DFT results

We ran r2SCAN+rVV10 on tBuNH2 adsorbed on fluorinated α-Al2O3(0001), with 15.3 bridging F per nm² (coverage 0.73 × 10¹⁴ cm⁻², molecular state) and found that its shortest nonbonded distance from adsorbate N to surface Al is 3.16 Å.
We ran r2SCAN+rVV10 on NF3 on clean NiAl(110) (coverage 1.08 × 10¹⁴ cm⁻², molecular state) (remark: at best metastable, as a reacted form is lower in r2SCAN+rVV10) and found that its shortest nonbonded distance from adsorbate N to surface Al is 3.06 Å and its largest change in F-N bond length on adsorption is -0.004 Å.